Calculated properties

an O vacancy in amorphous InGaZnO4 (cooled at 3 K/ps), 168-atom sample no. 6; DFT-r2SCAN (remark: a learned potential made the glass; not checked against measurements; the RPA puts such levels lower in energy); E_C − ε(+2/0) with each charge state at its lowest-energy site: -0.44 eV